Task: estimate the r2SCAN result for VNbTi (space group #129).
Answer: volume-normalized absorption cross section of a small nanosphere in water (400–700 nm) 13 μm²/μm³ and volume-normalized absorption cross section of a small nanosphere in water (700–1350 nm) 4.1 μm²/μm³